DFT results

| crystal | system | functional | remark | result |
|---|---|---|---|---|
| amorphous In-Ga-Zn oxide (In:Ga:Zn = 1:4:1) | O atom (bonded to 2 Ga and 1 Zn at 1.81 to 1.94 Å) (the lower in coupling of 2 such), defect-free, quenched sample 4 | HSE06 on r2SCAN geometries | such values missed their lab check; a learned potential made the glass | nuclear quadrupole coupling constant C_Q of ¹⁷O 5.07 MHz |
| amorphous Ga-Zn-O with Ga:Zn = 1:1 | O atom (bonded to 2 Ga and 1 Zn; 3.13 Å from the defect) at interstitial H (charge -1; as a hydroxyl; nearest metals Ga at 2.5 Å, Zn at 2.6 Å, Zn at 2.8 Å, Zn at 2.8 Å and Ga at 3.1 Å) | LAK on r2SCAN geometries | such values missed their lab check; a learned potential made the glass; metals trap two of the electrons; includes a lasting rearrangement of the glass | nuclear quadrupole coupling constant C_Q of ¹⁷O 4.89 MHz |
| amorphous In-Zn-O with In:Zn = 2:1 | O atom (bonded to 3 In at 2.05 to 2.17 Å), defect-free, melt-quenched sample 4 | HSE06 on r2SCAN geometries | such values missed their lab check; a learned potential made the glass | nuclear quadrupole coupling constant C_Q of ¹⁷O 5.40 MHz |
| amorphous In-Ga-Zn-O (In:Ga:Zn = 2:1:3) | O atom (bonded to 1 In and 3 Zn; 3.44 Å from the defect) at an O vacancy with one H 2.6 Å away (charge -1; as H on metal; the missing O was bonded to 3 In and 1 Zn; the metals nearest to the vacant site are In at 1.8 Å, Zn at 2.3 Å, In at 2.3 Å, In at 2.6 Å and Zn at 2.8 Å) | HSE06 on r2SCAN geometries | such values missed their lab check; a learned potential made the glass; it may ionize in a larger cell; metals trap two of the electrons, and in HSE06 such forms are almost never as stable as charge +1 | nuclear quadrupole coupling constant C_Q of ¹⁷O 2.65 MHz |
| amorphous In-Ga-Zn-O (In:Ga:Zn = 3:2:1) | O atom (bonded to 2 In and 2 Zn; 2.52 Å from the defect) at an O vacancy holding one H (charge -1; as H on metal; the missing O was bonded to 1 In, 1 Ga and 2 Zn; nearest metals Ga at 1.8 Å, Zn at 2.1 Å, In at 2.4 Å, Zn at 2.7 Å and Ga at 3.2 Å) | LAK on r2SCAN geometries | such values missed their lab check; a learned potential made the glass; it may ionize in a larger cell; metals trap two of the electrons, and in HSE06 such forms are almost never as stable as charge +1 | nuclear quadrupole coupling constant C_Q of ¹⁷O 1.59 MHz |
| amorphous In-Ga-Zn-O (In:Ga:Zn = 1:2:1) | O atom (bonded to 2 In and 1 Zn at 1.98 to 2.10 Å), defect-free, melt-quenched sample 5 | r²SCAN | such values missed their lab check; a learned potential made the glass | nuclear quadrupole coupling constant C_Q of ¹⁷O 5.66 MHz; asymmetry parameter of the nuclear quadrupole interaction 0.58 |
| amorphous Ga-Zn-O with Ga:Zn = 5:1 | O atom (bonded to 2 Ga and 1 Zn at 1.80 to 2.05 Å), defect-free, melt-quenched sample 6 | HSE06 on r2SCAN geometries | such values missed their lab check; a learned potential made the glass; the sign means little, as η is near 1 | nuclear quadrupole coupling constant C_Q of ¹⁷O 5.63 MHz |
| amorphous In-Zn-O with In:Zn = 5:1 | O atom (bonded to 3 In and 1 Zn; 2.32 Å from the defect) at an O vacancy (charge 0; the missing O was bonded to 3 In; nearest metals In at 2.3 Å, In at 2.3 Å, In at 2.4 Å, In at 2.8 Å and In at 3.2 Å) | HSE06 on r2SCAN geometries | such values missed their lab check; a learned potential made the glass; the sign means little, as η is near 1 | nuclear quadrupole coupling constant C_Q of ¹⁷O -3.22 MHz |
| amorphous In-Ga-O with In:Ga = 3:1 | O atom (bonded to 3 In and 1 Ga; 2.88 Å from the defect) at an O vacancy (charge +2; the missing O was bonded to 4 In; nearest metals In at 2.5 Å, In at 2.6 Å, In at 2.7 Å, In at 2.8 Å and Ga at 2.9 Å) | HSE06 on r2SCAN geometries | such values missed their lab check; a learned potential made the glass; the sign means little, as η is near 1 | nuclear quadrupole coupling constant C_Q of ¹⁷O -3.11 MHz |
| amorphous In-Ga-O with In:Ga = 2:1 | O atom (bonded to 3 In and 1 Ga; 2.79 Å from the defect) at an O vacancy holding two H (charge 0; as two H on metals; the missing O was bonded to 2 In and 1 Ga; nearest metals Ga at 1.9 Å, In at 2.0 Å, In at 2.1 Å, In at 3.4 Å and In at 3.8 Å) | HSE06 on r2SCAN geometries | such values missed their lab check; a learned potential made the glass; the structure isn't a minimum in HSE06; includes a lasting rearrangement of the glass; the sign means little, as η is near 1 | nuclear quadrupole coupling constant C_Q of ¹⁷O -3.07 MHz |
| amorphous In-Ga-Zn oxide (In:Ga:Zn = 1:3:6) | O atom (bonded to 1 Ga and 2 Zn; to 1 Ga and 3 Zn without the defect; 2.78 Å from the defect) at interstitial H (charge -1; as a hydroxyl; nearest metals Zn at 2.3 Å, Zn at 2.3 Å, Zn at 2.6 Å, Zn at 2.7 Å and In at 2.8 Å) | r²SCAN | such values missed their lab check; a learned potential made the glass; metals trap two of the electrons, and in HSE06 such forms are almost never as stable as charge +1 | nuclear quadrupole coupling constant C_Q of ¹⁷O 4.37 MHz; asymmetry parameter of the nuclear quadrupole interaction 0.26 |
| amorphous In-Ga oxide (In:Ga = 1:1) | O atom (bonded to 1 In and 2 Ga; 2.86 Å from the defect) at an O vacancy (charge +2; the missing O was bonded to 3 In and 1 Ga; nearest metals In at 2.4 Å, In at 2.4 Å, Ga at 2.5 Å, In at 2.6 Å and Ga at 3.1 Å) | HSE06 on r2SCAN geometries | such values missed their lab check; a learned potential made the glass; includes a lasting rearrangement of the glass | nuclear quadrupole coupling constant C_Q of ¹⁷O 3.29 MHz |
| amorphous In-Ga-O with In:Ga = 1:2 | O atom (bonded to 1 In and 2 Ga at 1.87 to 2.13 Å), defect-free, melt-quenched sample 5 | r²SCAN | such values missed their lab check; a learned potential made the glass | nuclear quadrupole coupling constant C_Q of ¹⁷O 5.19 MHz; asymmetry parameter of the nuclear quadrupole interaction 0.38 |
| amorphous In-Ga oxide (In:Ga = 1:5) | O atom (bonded to 3 Ga at 1.78 to 2.03 Å), defect-free, quenched sample 3 | r²SCAN | such values missed their lab check; a learned potential made the glass | nuclear quadrupole coupling constant C_Q of ¹⁷O 4.84 MHz; asymmetry parameter of the nuclear quadrupole interaction 0.41 |
| amorphous In-Zn oxide (In:Zn = 1:5) | O atom (bonded to 2 In and 1 Zn; 3.92 Å from the defect) at interstitial H (charge -1; as a hydroxyl; nearest metals Zn at 2.4 Å, Zn at 2.5 Å, Zn at 2.7 Å, Zn at 2.8 Å and Zn at 2.8 Å) | r²SCAN | such values missed their lab check; a learned potential made the glass; it may ionize in a larger cell; metals trap two of the electrons, and in HSE06 such forms are almost never as stable as charge +1 | nuclear quadrupole coupling constant C_Q of ¹⁷O 5.27 MHz; asymmetry parameter of the nuclear quadrupole interaction 0.35 |
| amorphous Ga-Zn-O with Ga:Zn = 1:2 | O atom (of a hydroxyl; neighbours Ga at 1.92 Å (which has 4 O), Zn at 2.01 Å (4 O), Zn at 2.28 Å (5 O); H at 1.025 Å; 1.02 Å from the defect) at interstitial H (charge +1; as a hydroxyl; nearest metals Ga at 2.2 Å, Ga at 2.4 Å, Zn at 2.5 Å, Zn at 2.7 Å and Zn at 2.9 Å) | r²SCAN | such values missed their lab check; a learned potential made the glass | nuclear quadrupole coupling constant C_Q of ¹⁷O 4.47 MHz; asymmetry parameter of the nuclear quadrupole interaction 0.60 |